First-principles data

At the r²SCAN level, Au3Zn (P4/mmm) shows a resistivity times mean free path, ρλ (in the basal plane) of 8.921 10⁻¹⁶ Ω m² and a resistivity times mean free path, ρλ (along c) of 9.358 10⁻¹⁶ Ω m².
According to LDA, MgIrZn (I4mm) has a resistivity times mean free path, ρλ (in the basal plane) of 16.01 10⁻¹⁶ Ω m² and a resistivity times mean free path, ρλ (along c) of 11.84 10⁻¹⁶ Ω m².
According to GGA-PBEsol, tetragonal HfMgSb (P4/nmm) has a resistivity times mean free path, ρλ (in the basal plane) of 21.31 10⁻¹⁶ Ω m², a resistivity times mean free path, ρλ (along c) of 282.4 10⁻¹⁶ Ω m², a Poisson's ratio (Hill average) of 0.272, a longitudinal speed of sound in a polycrystal of 4.088 km/s, a transverse speed of sound in a polycrystal of 2.287 km/s and an elastic Debye temperature of 269.5 K.
At the r²SCAN level, hexagonal Be₂Ta (P6/mmm) shows a resistivity times mean free path, ρλ (in the basal plane) of 21.18 10⁻¹⁶ Ω m² and a resistivity times mean free path, ρλ (along c) of 6.474 10⁻¹⁶ Ω m².